Calculated properties

Calculations on an In atom (bonded to 6 O; 2.97 Å from the defect) at interstitial H (charge -1; as H on metal; nearest metals Ga at 1.6 Å, Zn at 1.8 Å, Ga at 2.9 Å, In at 3.0 Å and Ga at 3.2 Å) in amorphous-phase InGaZnO$_4$ with LAK on r2SCAN geometries (remark: such values missed their lab check, which had only other elements; a learned potential made the glass; usually not the lowest form at this charge) yield a quadrupole coupling constant C_Q of ¹¹⁵In of 103 MHz.